Compound	Case	Functional	Remark	Result
adsorbed MoF6 on a fluorinated α-Al2O3 (0001) surface carrying 15.3 bridging F atoms per nm²	coverage 0.73 × 10¹⁴ cm⁻², molecular state	HSE06-D3//r2SCAN+rVV10	not checked against measurements	E_ads (negative for stable adsorption) -0.34 eV
SiH2I2 adsorbed on Si-terminated CoSi2(111) precovered with 16.1 Si per nm²	1.12 nm² cell	rev-vdW-DF2	-	I–Si bond length in the adsorbate 2.46 Å; Si–H bond length in the adsorbate 1.49 Å
dissociation of adsorbed MoOCl into MoCl* and O* on Si-terminated t-MoSi2(112) (tetragonal)	-	harmonic transition-state theory on r2SCAN+rVV10//rev-vdW-DF2	the same calculation in rev-vdW-DF2 missed its lab check on barriers	200 °C forward rate constant, log10(k/s⁻¹) 0.4; 300 °C forward rate constant, log10(k/s⁻¹) 2.6; 400 °C forward rate constant, log10(k/s⁻¹) 4.2; log10 of the reverse rate constant in s⁻¹ at 300 °C, per site at unit coverages 2.6
amorphous indium zinc oxide with an atomic In:Zn ratio of 1:1	Zn atom (bonded to 4 O; 2.56 Å from the defect) at interstitial H (charge +1; as a hydroxyl; nearest metals Zn at 2.4 Å, Zn at 2.6 Å, In at 2.6 Å, In at 2.8 Å and In at 3.0 Å)	r²SCAN	such values missed their lab check; a learned potential made the glass; the sign means little, as η is near 1	QCC C_Q for Zn-67 -28.9 MHz; asymmetry parameter of the nuclear quadrupole interaction 0.90
amorphous In-Ga-Zn oxide (In:Ga:Zn = 5:1:6)	O atom (bonded to 1 In and 3 Zn; 3.10 Å from the defect) at an O vacancy holding two H (charge +2; as one H on metal and a hydroxyl; the missing O was bonded to 2 In and 1 Ga; nearest metals Ga at 1.7 Å, In at 2.1 Å, Zn at 3.2 Å, In at 3.3 Å and Zn at 3.4 Å)	r²SCAN	such values missed their lab check; a learned potential made the glass	¹⁷O QCC (C_Q) 3.83 MHz; asymmetry parameter of the nuclear quadrupole interaction 0.56
bare Si(001)-2×1 surface with one C atom occupying the closest equivalent top-layer position that has no bond to the site	reaction GeH4(g) → GeH3* + H* (dissociative adsorption) at the two atoms of one dimer (bare Si and bare Si), surface cell area 2.36 nm²	transition-state theory on r2SCAN+rVV10	this method missed its lab check on barriers	log10 of the rate in s⁻¹ per unoccupied site for gas-phase reactant at 1 Torr crossing the barrier at 400 °C 3.6; log10 of the rate in s⁻¹ per unoccupied site for gas-phase reactant at 1 Torr crossing the barrier at 600 °C 3.5; log10 of the rate in s⁻¹ per unoccupied site for gas-phase reactant at 1 Torr crossing the barrier at 800 °C 3.5; log10 of the rate in s⁻¹ per unoccupied site for gas-phase reactant at 1 Torr crossing the barrier at 1000 °C 3.5; log10(k/s⁻¹) from the adsorbed state at 400 °C 10.2; log10(k/s⁻¹) from the adsorbed state at 600 °C 10.7
(2×1) Si(100) with Cl on every dimer atom, one each	surface unit cell of 1.18 nm²	r2SCAN+rVV10	-	valence band edge of the top half of the slab, referenced to the vacuum level -6.19 eV; LUMO level of the upper half of the slab relative to vacuum -4.91 eV
Σ5 (310)[001] symmetrical tilt grain boundary of CsCl-type RuAl with interstitial boron	solute coverage 3.55 atoms/nm²	LAK + Landauer transport	the same calculation in r2SCAN missed its lab check on pure metals' clean boundaries; the solute changed the boundary's structure; may not be converged	solute contribution to the specific grain boundary resistance -0.27 fΩ m²; AR 2.30 fΩ m²; mean probability of electron backscattering at the interface 75.0 %; area-normalised Landauer conductance, G/A 0.3255 ×10¹⁵ S/m²
vacant O site in low-density amorphous InGaZnO4 (mass density 5.53 g/cm³)	site average	HSE	a learned potential made the glass; not checked against measurements; the RPA puts such levels lower in energy; some of its traps are shallow in r2SCAN, and may ionise in a larger cell	(0/+2) level's depth below the conduction band minimum 0.09 eV; trap depth below EC of the (+2/0) level, after any downhill migration hop in each charge state -0.02 eV; +2/0 thermodynamic charge-state transition level below the conduction band minimum, one site for both charges 0.18 eV
substrate-free HfO2 film with a thickness of 4 cation layers, cut parallel to the (101) plane of the polar Pca21 crystal	polar axis along c, 1×2 supercell, 1 O²⁻ transferred from the negative to the positive surface per 73 Å²	r2SCAN+rVV10	not checked against measurements; it may have no barrier to the lower form; only metastable	⟨dM–O⟩ for μ_2-O at the positive polar surface 2.01 Å; avg. Bader charge of O (CN = 2, +P surface) -1.25 e; ⟨dM–O⟩ for μ_3-O at the positive polar surface 2.16 Å; avg. Bader charge of O (CN = 3, +P surface) -1.32 e
decomposition of chemisorbed or physisorbed CH3CH(CH2)CH3 to surface-bound CH3C(CH2)CH3 and H on Al/Ir-terminated IrAl(110)	-	RPBE//rev-vdW-DF2	not checked against measurements	energy of reaction with all species adsorbed separately -0.33 eV
α-cristobalite SiO2(101) with 4.9 single silanols per nm²	C atom (in C12H34HfN4; bonded to 3 H and N; C-N 1.45 Å) of reacted Hf(NEtMe)4 (turned into C12H34HfN4 (with H2 from the slab, on O)), coverage 0.61 per nm²	r2SCAN ΔSCF on r2SCAN+rVV10 geometries	not checked against measurements; other products may be lower	C 1s core-level shift relative to C bonded to 3 H and one N in gas-phase Hf(NEtMe)4 1.37 eV; C 1s core-level shift in the initial-state approximation, referenced to C bonded to 3 H and one N in the free Hf(NEtMe)4 molecule 1.87 eV; final-state term ΔE_final of the C 1s binding-energy shift from C with 3 H and one N as nearest neighbours in Hf(NEtMe)4 vapour -0.50 eV
intact Si–Si bond close to the Si4O5N2/Si(001) interface	0.1 Å into the amorphous Si4O5N2 from interface 2, total charge 0, reaction: Si-Si + HF → Si-F + H-Si	HISS + transition-state theory with a kT/h prefactor	one path at one site in one model; the reactants have a lower arrangement; not checked against measurements	base-10 logarithm of the zero-point-corrected forward rate in s⁻¹ at 125 °C -6.2; base-10 logarithm of the zero-point-corrected forward rate in s⁻¹ at 400 °C 1.8
clean copper (111) surface	ordered monolayer of the thiol C11H24OS (R-SH → RS* + ½ H2, R = 11-hydroxyundecyl), grafting density 5.21 molecules/nm², 2 per simulation cell	rev-vdW-DF2	not checked against measurements; without the metal adatoms that real thiolates bind	SAM formation energy per molecule vs the unfunctionalized surface and gas-phase precursor (negative if exothermic) -2.12 eV; ΔE_rxn per unit area (vs uncoated surface + gas, negative if exothermic) -11.1 eV/nm²
substrate-free Hf0.5Zr0.5O2 film with a thickness of 6 cation layers, cut parallel to the (001) plane of the polar Pca21 crystal	alternating hafnium and zirconium planes, polar c axis, oxygen replaced with fluorine in a 1:2 ratio, 2 O replaced for every 26 Å² of each face, faces designated by the polarization as cut	HSE06 on r2SCAN+rVV10 geometries	not checked against measurements; the film left that phase as it relaxed, and what it became depends on the search	surface excess energy per unit area, averaged over the top and bottom surfaces and referenced to the crystal and free HF and H2O at 0 K -1.545 J m⁻²; energy with respect to the bulk monoclinic (P21/c) phase and isolated HF and H2O molecules at 0 K -357.8 meV per cation; ΔE_vac (P+ surface minus P− surface) 0.00 eV
gaseous Ni(HCOO)Cp	-	ωB97X-D3(BJ)	-	dipole moment μ 1.45 D
Si-Si bond oxidation by H2SO5 in water (silicon cluster model SiH2(SiH3)-SiH3)	+3 explicit H2O, [preassociated etchant] = 1 M, one-step oxidation	r2SCAN-D4/SMD//B3LYP-D4	this method missed its lab check	ΔG‡(25 °C, largest rise from reactants or any earlier minimum) 82.4 kJ/mol; lg(k/s⁻¹) per bond from Eyring theory at 25 °C and c(preassociated etchant) = 1 mol/L -1.6
gas-phase reaction Co(dmae)3 → Co(dmae)2 + dmae	dmae: 2-dimethylaminoethoxo	r2SCAN-D4//PBE0-D3(BJ)	not checked against measurements; a ground state's spin is unsure	DH_298 (bond dissociation enthalpy) 154.7 kJ/mol
polar orthorhombic (Pca21) HfO2 with Gd on 6.25% of the cation sites and F on 3.12% of the anion sites	mechanically free, single Hf30Gd2O62F2 SQS, monodomain, long axis as 1, polarization as 3, sign of P taken from the fluorite reference	LDA	not checked against measurements	C44 90 GPa; C55 94 GPa; C66 133 GPa
zinc-blende BN	H_{i}, charge state +1	r²SCAN	rough, as an atom is too loosely held to be harmonic	H–N stretching force constant for the nearest N atom 38.2 eV/Å²; H–B stretching force constant for the nearest B atom 5.3 eV/Å²; k_stretch(H–N) for the 2nd closest N atom to H 2.6 eV/Å²; radial force constant kr between H and each of the 2nd to 3rd closest neighbouring B atoms 3.8 eV/Å²
GaN (wurtzite), Sr content 8.33% and Ge content 8.33% of cation sites	unstressed, disorder represented by a single Ga40Sr4Ge4N48 quasirandom cell	LDA	the same calculation in r2SCAN+rVV10 missed its lab check; the atoms moved further after the cell was relaxed, which leaves some stress	ε∞ (E ⊥ c) 6.03; optical dielectric constant along the c-axis 6.20
an interstitial O2 molecule in amorphous In-Ga-Zn oxide (In:Ga:Zn = 1:1:4)	at a site beside a void where it rests at charge 0 as a triplet O2 molecule, with O bonded to Zn at 2.48 Å, and O bonded to no metal	DD-PBE0	a learned potential made the glass; not checked against measurements, and a related check on crystals missed; one site in one model	effective correlation energy U 0.18 eV
hydroxylated (0001) surface of hexagonal La2O3 with 10.0 OH groups per nm²	surface O atom (bonded to 5 La; 3.2 Å below the surface's top heavy atom; one of 4 alike)	r2SCAN on r2SCAN+rVV10 geometries	one of several forms of this termination; the surface is metastable, as it has a lower form; a little less sure, as it converged slowly	final-state Bader charge of O, including the core-hole charge -0.84 e
gaseous GeCl2(NMe2)	name: dichloro(dimethylamido)germanium	r2SCAN-D4//ωB97X-D3(BJ)	not checked against measurements	VIE 8.11 eV; IP_ad 7.50 eV; vertical electron affinity 1.92 eV; AEA 2.85 eV; anion vertical electron detachment energy (VEDE) 3.54 eV